Calculated properties

compound  symmetry  method  result
monoclinic K₂CeScTe₄  P2/m  r²SCAN+rVV10  band center ε_3d − E_VBM of occupied Sc states -2.45 eV; tellurium 5s occupation number per atom 1.7; band center ε_5s − E_VBM of occupied Te states -10.75 eV; tellurium 5p occupation number per atom 4.8; band center ε_5p − E_VBM of occupied Te states -2.34 eV
Fr2KGdI6  Fm-3m  r²SCAN+rVV10  band center ε_5p − E_VBM of occupied I states -1.03 eV
tetragonal CuAuAl₂Se₄  I-42m  r2SCAN meta-GGA  band center ε_4p − E_VBM of occupied Se states -3.98 eV
orthorhombic In₅S₅Br  Pmn2₁  r2SCAN meta-GGA  band center ε_4p − E_VBM of occupied Br states -3.02 eV
monoclinic Ag₂HgGeTe₂Se₂  C2  r²SCAN+rVV10  band center ε_4p − E_VBM of occupied Se states -3.06 eV
orthorhombic RbCeMnSe₃  Cmcm  r²SCAN+rVV10  band center ε_3d − E_VBM of occupied Mn states -3.66 eV; selenium 4p occupation number per atom 4.8; band center ε_4p − E_VBM of occupied Se states -2.93 eV
orthorhombic CaNiUS₃  Cmcm  r2SCAN meta-GGA  band center ε_3p − E_VBM of occupied S states -4.37 eV
CsSnBrCl2  I4/mcm  r²SCAN+rVV10  band center ε_4p − E_VBM of occupied Br states -3.74 eV; chlorine 3p occupation number per atom 5.5; band center ε_3p − E_VBM of occupied Cl states -4.05 eV
orthorhombic La₂AuInTe₅  Cmc2₁  r²SCAN+rVV10  band center ε_5s − E_VBM of occupied In states -6.04 eV; indium 5p occupation number per atom 1.8; tellurium 5s occupation number per atom 1.7; band center ε_5s − E_VBM of occupied Te states -10.99 eV; tellurium 5p occupation number per atom 4.4; band center ε_5p − E_VBM of occupied Te states -2.41 eV
monoclinic PbIn₂ThTe₄  P2/m  r²SCAN+rVV10  band center ε_5p − E_VBM of occupied Te states -2.90 eV
monoclinic InVTe₃  P2₁/m  r²SCAN+rVV10  band center ε_5s − E_VBM of occupied Te states -11.06 eV; tellurium 5p occupation number per atom 4.4; band center ε_5p − E_VBM of occupied Te states -2.61 eV
tetragonal Rb₂GeBr₅Cl  I4mm  r²SCAN+rVV10  band center ε_4p − E_VBM of occupied Br states -1.53 eV; chlorine 3p occupation number per atom 5.5; band center ε_3p − E_VBM of occupied Cl states -2.13 eV
monoclinic K₃CmBr₆  P2₁/c  r²SCAN+rVV10  band center ε_4p − E_VBM of occupied Br states -1.16 eV
cubic Fr₂CuAsBr₆  Fm-3m  r²SCAN+rVV10  band center ε_4p − E_VBM of occupied Br states -2.84 eV
orthorhombic Cu₅PS₄Cl₂  Amm2  r2SCAN meta-GGA  band center ε_3p − E_VBM of occupied Cl states -4.05 eV
orthorhombic CsTbCdSe₃  Cmcm  r²SCAN+rVV10  band center ε_4p − E_VBM of occupied Se states -1.63 eV